Calculated properties

crystal & space group & system & functional & P off-centering distance d$_{off}$ [angstrom] \\
\hline
monoclinic HfO$_2$ & P2$_1$/c, no. 14 & phosphorus atom occupying a hafnium lattice site, charge state +1, P relaxed off-center & DFT (r2SCAN) & 0.66 \\
rutile SnO2 & P42/mnm & P on Sn's site, charge +1 & DFT (r2SCAN) & 0.00 \\
4H-CSi & P6$_3$mc, no. 186 & phosphorus atom occupying a carbon lattice site, +1 charged defect on a quasi-cubic C site of the 4H lattice & DFT (r2SCAN) & 0.03 \\
AlSb & F-43m & P on Sb's site, neutral & DFT (r2SCAN) & 0.00 \\